Calculated properties

At the RPBE//rev-vdW-DF2 level, the reaction Ru(MeCp)2* → Ru(MeCp)* + (MeCp)* on Ru(0001) precovered with 7.5 CO per nm² (slab area 1.59 × 10⁻¹⁴ cm² per cell) (remark: any barrier to entering the layer is left out) shows a transition-state energy relative to the gas-phase reactant of 3.04 eV.
At the RPBE//rev-vdW-DF2 level, the reaction Ir(EtCp)(chd)* → Ir(cyclo[CH2CHCHCHCHCH])(EtCp)* + H* on Ir(111) precovered with 5.6 CO per nm² (1.61 nm² cell, chd: 1,3-cyclohexadiene) (remark: any barrier to entering the layer is left out) shows a transition-state energy relative to the gas-phase reactant of 1.58 eV.